At the B2GP-PLYP-D3(BJ)//ωB97X-D3(BJ) level, dissociative electron attachment to gas-phase MnOF yielding MnO⁻ + F (remark: not checked against measurements; spin-contaminated) shows a 0 K thermochemical limit for the reaction of 3.51 eV.
At the a collision-limit estimate on ωB97M-V//PBE0-D3(BJ) level, the gas-phase reaction MoOF3 → MoOF2 + F (remark: not checked against measurements) shows a log10 of the upper limit to the high-pressure-limit rate constant (s⁻¹) at 200 °C of -32.8, a log10 of the upper limit to the high-pressure-limit rate constant (s⁻¹) at 300 °C of -24.2 and a log10 of the upper limit to the high-pressure-limit rate constant (s⁻¹) at 400 °C of -18.1.